Crystal & Case & Theory & Remark & Stable charge from the valence band maximum to the conduction band minimum of InP [e] \\
\hline
interstitial H near the HfO2/In-terminated InP(001) interface & 6.2 Å into the InP from interface 2, the lower cation-terminated (001) face of InP against HfO2, bonded to 1 P at charge +1, bonded to 1 In at charge -1 & r2SCAN & one site in one model; shallow levels aren't counted; its depth differs with its charge & 1 \\